First-principles data

atomic Ru adsorbed on Ru(10-15) precovered with 13.3 O per nm², 1.35 nm² cell by rev-vdW-DF2 (remark: this method missed its lab check on clean surfaces; the layer rearranges into a higher form than its reference, and a lower one may exist; the search may have missed a lower arrangement of the layer) => formation energy (against Ru(s)) 0.74 eV, change in adsorption energy from the clean surface (positive if weaker) 0.32 eV
atomic H adsorbed on Si-terminated MnP-type RhSi(011) (axes b < a < c) precovered with 10.1 Si per nm², 1.58 nm² cell by RPBE//rev-vdW-DF2 (remark: the same calculation in rev-vdW-DF2 missed its lab check on clean surfaces; the surface itself rearranges; the search may have missed a lower arrangement of the layer) => formation energy (against H2(g)) -0.37 eV, change in adsorption energy from the clean surface (positive if weaker) -0.15 eV